DFT (PBEsol) predicts that interstitial P in diamond-cubic Ge (space group Fd-3m) (charge -1) (remark: rough, as its electronic state depends on the k-points) has a distance between P and its 2 nearest Ge neighbours of 2.26 Å, a d(P–Ge) for the 3rd–4th nearest Ge atoms of 2.71 Å and a phosphorus–germanium separation for the 5th to 6th closest neighbouring germanium atoms of 2.92 Å.